{"formula": "amorphous SiO2 with 4.1 OH per nm²", "case": "MoCl5 adsorbed on a full inhibitor layer of benzotriazole (bound by benzotriazole + OH* → C6H4N3* + H2O; 2.1 per nm²), 1.45 nm² cell", "xc": "transition-state theory on optB88-vdW//r²SCAN+rVV10", "remark": "not checked against measurements; one patch of a glass that a learned potential made; the slab has a lower form; with estimated vibrations", "Arrhenius activation energy of molecular desorption (400 °C) [eV]": 1.07, "log10 of the rate constant of molecular desorption in s⁻¹ (250 °C)": 7.5, "log10 of the rate constant of molecular desorption in s⁻¹ (400 °C)": 9.8, "log10 of the rate constant of molecular desorption in s⁻¹ (550 °C)": 11.2}
{"formula": "gas-phase dissociative ionization e⁻ + BH3(OMe2) → BH2(OMe2) + H⁺ + 2 e⁻", "xc": "ωB97M-V//ωB97X-D3(BJ)", "remark": "not checked against measurements", "thermochemical threshold energy at 0 K [eV]": 17.85}
{"formula": "amorphous Si3N4 with 4.3 NH2 and 4.3 NH per nm²", "case": "C atom (bonded to 3 H and N; one of 2 alike) of intact adsorbed HNMe2, coverage 0.86 per nm²", "xc": "r²SCAN ΔSCF on r²SCAN+rVV10 geometries", "remark": "not checked against measurements; one small patch, and a learned potential made the glass; the surface is metastable, as it has a lower form", "core-level C 1s binding-energy shift (relative to C bonded to 3 H and N in gaseous HNMe2) [eV]": -1.34, "initial-state part of the C 1s shift (relative to C bonded to 3 H and N in gaseous HNMe2) [eV]": 0.09, "final-state (screening) part of the C 1s shift (relative to C bonded to 3 H and N in gaseous HNMe2) [eV]": -1.43}
{"formula": "GaInO4Zn", "sg": "#10", "case": "Cr substituting for Ga, ordered cations, spin moment of 1 μB in the +2 charge state and 2 μB in the +1 charge state", "xc": "HISS", "mass-weighted displacement ΔQ between the charge states (+2/+1) [amu^½ Å]": 2.33, "largest displacement of an atom between the charge states (+2/+1) [Å]": 0.16}